Computed values

According to r2SCAN with semicore states, an O atom (bonded to 1 Ga and 2 Zn at 1.81 to 1.94 Å) in amorphous In-Ga-Zn oxide (In:Ga:Zn = 4:2:3) (defect-free, quenched sample 5) (remark: such values missed their lab check; a learned potential made the glass) has a ¹⁷O C_Q of 4.57 MHz.

At the TASK level, interstitial H near the interface of SiO2 on the polar faces of 4H-SiC (0.6 Å into the amorphous SiO2 from interface 1, the Si face, (0001), of 4H-SiC against SiO2, bonded to 1 Si at charge +1, bonded to 1 Si at charge -1) (remark: one site in one model; shallow levels aren't counted) shows a q(EF = E_VBM), 4H-SiC of 1 e and an equilibrium charge state at EF = EC in 4H-SiC of -1 e.